First-principles data

compound & symmetry & functional & remark & result \\
\hline
cubic NbFeAs & F$\bar{4}$3m & r2SCAN & - & gap slope with pressure -1.5 meV/GPa; computed gap slope with log volume 0.31 eV; computed least direct gap slope with log volume -1.63 eV; hydrostatic bulk modulus 202 GPa \\
orthorhombic NbBi & Pmma & r2SCAN+rVV10 & - & interband ε2 (0.5 eV) 26; interband ε2 (0.75 eV) 30; interband ε2 (1 eV) 29; interband ε2 (1.25 eV) 34; interband ε2 (1.5 eV) 32; interband ε2 (2 eV) 26 \\
tetragonal Zr$_4$CuZn & P4/mmm & r2SCAN & - & resistivity times mean free path along worst axis 22.9 ×10⁻¹⁶ Ω m² \\
tetragonal EuRh$_2$As$_2$ & I4/mmm & r2SCAN & metallic, and in good metals electrons carry most of the heat & bulk over shear modulus 2.88; longitudinal sound speed 3.76 km/s; transverse sound speed 1.83 km/s; mean sound speed 2.06 km/s; Debye temperature 229 K; minimum lattice thermal conductivity 0.58 W/(m K) \\
Ta2Co3P & P63/mmc & r2SCAN & - & quadrupole coupling size (Co) 11.4 MHz; highest NQR line (Co) 2.37 MHz; field gradient Vzz (P) -2.36 ×10²¹ V/m²; field gradient's asymmetry (P) 0.00 \\
tetragonal NiRu$_2$Ir$_9$ & P4/mmm & r2SCAN & - & mean Bader basin volume (Ni) 9.7 Å³; mean Bader basin volume (Ru) 12.3 Å³; mean Bader basin volume (Ir) 14.6 Å³ \\
orthorhombic YMg$_2$Ag & Cmcm & r2SCAN & - & electrons per atom (filled shells, Y 4d) 2.5; band centre from the Fermi level (filled shells, Y 4d) -1.49 eV; electrons per atom (filled shells, Ag 4d) 9.8; band centre from the Fermi level (filled shells, Ag 4d) -5.54 eV \\
tetragonal ScZr$_2$Al & I$\bar{4}$m2 & r2SCAN & metallic, and in good metals electrons carry most of the heat & electronic thermal conductivity by Wiedemann Franz at 300 K 9.7 W/(m K); bulk over shear modulus 1.77; longitudinal sound speed 5.54 km/s; transverse sound speed 3.14 km/s; mean sound speed 3.49 km/s; Debye temperature 376 K; minimum lattice thermal conductivity 0.86 W/(m K) \\